Ba2LaTaO6 (space group C2/m), -0.5% uniaxial strain along [100] by r2SCAN → longest La–neighbour distance in the first coordination sphere 2.385 Å, average lateral strain 0.146 %